Formula; Symmetry; Theory; Remark; Result
Gd2Au5Al10Si2; I4/mmm; r²SCAN; metallic, and in good metals electrons carry most of the heat; "bulk over shear modulus 2.29; longitudinal sound speed 4.82 km/s; transverse sound speed 2.53 km/s; mean sound speed 2.83 km/s; Debye temperature 319 K; minimum lattice thermal conductivity 0.79 W/(m K)"
Al4Au3RhLa2; No. 115; r²SCAN; -; "states at the Fermi level per eV per atom of its element (La 5d) 0.92; states at the Fermi level per eV per atom of its element (La 4f) 0.076; states at the Fermi level per eV per atom of its element (Rh 4d) 0.78; states at the Fermi level per eV per atom of its element (Au 5d) 0.10; states at the Fermi level per eV per atom of its element (Al 3p) 0.51"
SnGaBa; No. 187; r²SCAN; -; "permittivity at 633 nm (ε1) 7.3; permittivity at 633 nm (ε2) 19"
GaAgTe2; No. 14; r2SCAN+rVV10; -; "elastic constant (C11) 85.1 GPa; elastic constant (C12) 29.3 GPa; elastic constant (C13) 35.2 GPa; elastic constant (C22) 54.6 GPa; elastic constant (C23) 30.5 GPa; elastic constant (C33) 71.8 GPa"